DFT results

Compound & Space group & Functional & Result \\
\hline
InLa$_3$Se$_6$ & Cmc2$_1$ & r2SCAN+rVV10 and r2SCAN & elastic stiffness constant C$_{11}$ 94.1 GPa; elastic stiffness constant C$_{12}$ 32.3 GPa; elastic stiffness constant C$_{13}$ 37.0 GPa; elastic stiffness constant C$_{22}$ 78.9 GPa; elastic stiffness constant C$_{23}$ 31.1 GPa; elastic stiffness constant C$_{33}$ 96.2 GPa \\
NaI$_3$O$_8$ & P$\bar{4}$ & r²SCAN & average second-order on-site IFC of Na atoms 40 N/m; average second-order on-site IFC of I atoms 559 N/m; average second-order on-site IFC of O atoms 209 N/m \\